Computed values

Formula  Space group  Method  Result
BaAgZnIn  R3m  PET-OMAD-S (machine-learned potential)  shear modulus (Hill average) 17.08 GPa; Young's modulus (Hill average) 44.73 GPa; elastic constant C11 79.71 GPa; elastic constant C12 34.00 GPa; elastic constant C13 21.09 GPa; elastic constant C33 52.69 GPa
BaAlSiF  P4/nmm  PBEsol  shear modulus (Hill average) 30.99 GPa; Young's modulus (Hill average) 78.06 GPa; elastic constant C11 95.47 GPa; elastic constant C12 39.56 GPa; elastic constant C13 37.95 GPa; elastic constant C33 70.81 GPa
rhombohedral Ge3C  #160  PET-OMAD-S (machine-learned potential)  shear modulus (Hill average) 50.95 GPa; Young's modulus (Hill average) 129.7 GPa; elastic constant C11 152.2 GPa; elastic constant C12 53.98 GPa; elastic constant C13 60.55 GPa; elastic constant C33 212.5 GPa
tetragonal AlY2ScN4  #82  MACE-MPA-0 (machine-learned potential)  shear modulus (Hill average) 28.73 GPa; Young's modulus (Hill average) 79.82 GPa; elastic constant C11 140.1 GPa; elastic constant C12 117.8 GPa; elastic constant C13 108.9 GPa; elastic constant C33 131.3 GPa
AlBP2  Cm  PBEsol  shear modulus (Hill average) 72.18 GPa; Young's modulus (Hill average) 178.4 GPa; highest zone-centre vibration of the computed cell 697.2 cm⁻¹; energy of mixing from BP and AlP in the P63mc structure 253.8 meV/atom; Poisson's ratio (Hill average) 0.236; Vickers hardness (empirical estimate) 10.90 GPa
ZrTaSi  P-62m  MACE-MPA-0 (machine-learned potential)  shear modulus (Hill average) 103.8 GPa; Young's modulus (Hill average) 261.0 GPa; elastic constant C11 313.3 GPa; elastic constant C12 123.7 GPa; elastic constant C13 117.8 GPa; elastic constant C33 271.8 GPa
Ir2PtCuAl4  C222  MACE-MPA-0 (machine-learned potential)  shear modulus (Hill average) 82.62 GPa; Young's modulus (Hill average) 216.6 GPa; Poisson's ratio (Hill average) 0.311; longitudinal speed of sound in a polycrystal 5.196 km/s; transverse speed of sound in a polycrystal 2.722 km/s; elastic Debye temperature 376.3 K
monoclinic Zn2GeSiSb2As2  #5  MACE-MPA-0 (machine-learned potential)  shear modulus (Hill average) 21.93 GPa; Young's modulus (Hill average) 58.07 GPa; highest zone-centre vibration of the computed cell 319.0 cm⁻¹; energy of mixing from Zn2GeSiAs4 and Zn2GeSiSb4 in the I-4 structure 24.09 meV/atom; Poisson's ratio (Hill average) 0.324; longitudinal speed of sound in a polycrystal 4.090 km/s